| Crystal | Space group | Method | Result |
|---|---|---|---|
| triclinic calcium manganese oxide CaMn<sub>4</sub>O<sub>8</sub> | P-1, No. 2 | r²SCAN+U shifted to the HSE06 gap | calculated onset above band gap 0.50 eV; onset of direct absorption at 10 per μm 4.22 eV; direct absorption at 589 nm 0.00 per μm; efficiency of an ideal solar cell 0.5 μm thick by direct absorption 6.9 % |
| monoclinic Sr-Au-Al compound Sr<sub>3</sub>Au<sub>4</sub>Al<sub>7</sub> | C2/m, No. 12 | DFT (r2SCAN) | states at the Fermi level 0.38 per eV per atom |